| crystal | space group | system | functional | remark | result |
|---|---|---|---|---|---|
| BiIn5Mg2(100) surface | #55 | 16.9-Å-thick slab | HSE06 | - | theoretical electronic band gap 0.00 eV |
| fluorite-type AuGa2(111) surface | - | 7.0-Å-thick slab | LDA | - | density of states within about 0.2 eV of the Fermi energy 0.427 states/eV per atom |
| Nb5Mo4Fe | P4/mmm | - | PBEsol | - | net magnetization 0.05 μ_B/atom |
| CrGaMn2 | #123 | - | vdW-DF2 | doubtful: it includes the strain energy of another functional's geometry | formation energy 0.14 eV atom⁻¹ |
| Ag2AlBa | #166 | - | MACE-MPA-0 (machine-learned potential) | - | lowest optical phonon frequency at Γ (imaginary shown as negative) 54.47 cm⁻¹ |
| Ca3Mg4Y2(0001) surface | #164 | 10.2-Å-thick slab | r2SCAN+SOC | - | work function Φ 2.62 eV |
| Sc6Se5S | C2/m | neutral S interstitial, 36-atom cell | HSE06 | - | density of states within about 0.4 eV of the Fermi energy 0.311 states/eV per atom |
| Al2Mo5W | #115 | - | HSEsol | - | density of states within about 0.4 eV of the Fermi energy 0.350 states/eV per atom |